First-principles data

| crystal | symmetry | case | method | remark | density of states N(E) averaged over approximately EF ± 0.4 eV [states/eV per atom] |
|---|---|---|---|---|---|
| 2H-niobium disulphide | P63/mmc, No. 194 | gallium substituting for niobium, 1 in 8 | GFN1-xTB (tight binding) | doubtful: it relaxed to a cell whose proportions differ from the given one's by over 8% | 0.959 |
| rhombohedral LaYSbTe | R3m, No. 160 | neutral tellurium vacancy defect, 28-atom cell | HSE06 | - | 0.378 |